Formula  Space group  Method  Result  measured
YBi₁₂Cu₆O₁₄Se₆  P4mm  r2SCAN+rVV10  volumetric mass density 9.11 g/cc; E_hull (compound itself excluded from the hull) 52 meV per atom; cohesive energy (E_coh) 4.05 eV per atom; DOS at the Fermi level 0.15 per eV per atom  -
KW₁₉N₃₀  P-62m  r2SCAN meta-GGA  volumetric mass density 11.21 g/cc; E_hull (compound itself excluded from the hull) 69 meV per atom; cohesive energy (E_coh) 6.41 eV per atom; DOS at the Fermi level 0.14 per eV per atom  -
magnesium germanium nitride (MgGeN₂)  I-42d  r2SCAN+rVV10  volumetric mass density 4.45 g/cc; E_hull (compound itself excluded from the hull) 26 meV per atom; cohesive energy (E_coh) 4.63 eV per atom  MgGeN2 (Pna21): density = 4.41 g/cm³ (X-ray density, X-ray powder diffraction)
SrSn₃O₄  P-62c  r2SCAN meta-GGA  volumetric mass density 5.80 g/cc; E_hull (compound itself excluded from the hull) 72 meV per atom; cohesive energy (E_coh) 4.70 eV per atom  -
LaAu5  P6/mmm  r2SCAN meta-GGA  volumetric mass density 14.74 g/cc; E_hull (compound itself excluded from the hull) 66 meV per atom; cohesive energy (E_coh) 4.00 eV per atom; DOS at the Fermi level 0.42 per eV per atom  -
ZnAl₄As₄Te  Cmc2₁  r2SCAN meta-GGA  volumetric mass density 4.17 g/cc; E_hull (compound itself excluded from the hull) 32 meV per atom; cohesive energy (E_coh) 3.54 eV per atom  -
NaIrCdH₆  F-43m  r2SCAN meta-GGA  volumetric mass density 6.61 g/cc; cohesive energy (E_coh) 2.85 eV per atom  -
Hf₁₂Al₄C₉  C2/m  r2SCAN meta-GGA  volumetric mass density 11.05 g/cc; cohesive energy (E_coh) 7.30 eV per atom; DOS at the Fermi level 0.171 per eV per atom  -
YHf₂VO₈  I222  r2SCAN meta-GGA  volumetric mass density 7.44 g/cc; cohesive energy (E_coh) 7.16 eV per atom  -
Hf₃GeO₈  I-42m  r2SCAN meta-GGA  volumetric mass density 9.42 g/cc; E_hull (compound itself excluded from the hull) 12 meV per atom; cohesive energy (E_coh) 7.11 eV per atom  -
BaAg2SiTe4  I-42m  r2SCAN+rVV10  volumetric mass density 5.86 g/cc; E_hull (compound itself excluded from the hull) 16 meV per atom; cohesive energy (E_coh) 3.52 eV per atom  -
NaCoMnO₄  Pmmn  r2SCAN meta-GGA  volumetric mass density 4.37 g/cc; E_hull (compound itself excluded from the hull) -20 meV per atom; cohesive energy (E_coh) 4.76 eV per atom  -